Crystal & Symmetry & Functional & Energy of formation [eV per atom] \\
\hline
BaFe$_2$S$_3$ & Cmcm & PET-OMat-S (machine-learned potential) & -1.00 \\